{"formula": "LiAgAl2Se4", "sg": "I-42m, no. 121", "case": "Hg substituting for Ag, 1 out of 5", "xc": "vdW-DF2", "calculated largest eigenvalue gap in the neighborhood of the Fermi level [eV]": 0.886, "calculated E_LUMO − E_HOMO [eV]": 0.000}
{"formula": "Nb2Mo6C3N5", "sg": "P3m1, no. 156", "xc": "hybrid DFT (HSE06)", "remark": "doubtful: it includes the strain energy of another functional's geometry", "ΔHf [eV per atom]": -0.4}
{"formula": "Ag3PS4", "sg": "Pmn21, no. 31", "case": "I substituting for S (site 2 of 3), 1 out of 16", "xc": "DFT-LDA", "total spin magnetic moment of the cell [Bohr magnetons]": 0.960, "maximum spin magnetic moment on a single atom [Bohr magnetons]": 0.167}
{"formula": "Ti2GaN", "case": "(11-20) thin film, around 9 Å in thickness, indices relative to the ordered structure's axes, outermost Ti exchanged for Fe", "xc": "HSEsol", "calculated VBM–CBM gap [eV]": 0.0}
{"formula": "MgRh2Al", "sg": "Fm-3m, no. 225", "case": "neutral C at an interstitial site, 32-atom supercell, referenced to the pure elements", "xc": "DFT (PBEsol)", "ΔEf [eV]": 2.7}
{"formula": "CoSe2(001) surface", "sg": "Fd-3m, no. 227", "case": "7.2 Å thick film", "xc": "hybrid DFT (HSE06)", "work function φ [eV]": 5.5}
{"formula": "VWCr2", "sg": "P4/mmm, no. 123", "case": "Mo substituting for W, 1 out of 8", "xc": "r2SCAN+SOC", "DOS within ~0.4 eV of EF [states/eV per atom]": 0.595}
{"formula": "Ti5Pt3", "sg": "P-4m2, no. 115", "case": "neutral Ti vacancy (6-fold site), supercell of 32 atoms", "xc": "DFT (r2SCAN)", "largest displacement of a host atom [Å]": 0.099}
{"formula": "Mn2NiO8", "case": "Tc substituting for Mn in a sheet, 1 out of 6", "xc": "PBEsol+U", "total spin magnetic moment of the cell [Bohr magnetons]": 6, "maximum spin magnetic moment on a single atom [Bohr magnetons]": 1.586}
{"formula": "MgSnGe2O6", "sg": "C2/c, no. 15", "xc": "DFT (r2SCAN)", "calculated VBM–CBM gap [eV]": 2.4}
{"formula": "Mo2Zn", "sg": "P-3m1", "case": "(10-10) surface, 19.1 Å film", "xc": "MS1", "work function φ [eV]": 3.9}
{"formula": "Ti3AlC2", "sg": "P63/mmc, no. 194", "xc": "hybrid DFT (HSE06)", "DOS within ~0.4 eV of EF [states/eV per atom]": 0.231}